First-principles data

| compound | symmetry | case | method | remark | formation energy [eV] |
|---|---|---|---|---|---|
| Li2RaGeSe4 | I-42m | neutral vacancy on the selenium sublattice, 32-atom host supercell, chemical potentials taken from the elemental phases | PET-MAD-S 1.6 (machine-learned potential) | - | 2.14 |
| Sr2RuCoO6 | C2/m | neutral Co vacancy, 40-atom cell, from the pure elements | DFT (PBEsol) | doubtful | 2.68 |
| Sc4Cu2ZnAl | R-3m | neutral vacancy on the zinc sublattice, 32-atom host supercell, chemical potentials taken from the elemental phases | hybrid DFT (HSE06) | doubtful: it includes the strain energy of another functional's geometry | 1.44 |
| Al6PAs3Sb2 | Pm | neutral P-on-As antisite (site 1 of 3), 24-atom cell, from the pure elements | DFT (r2SCAN) | - | -0.14 |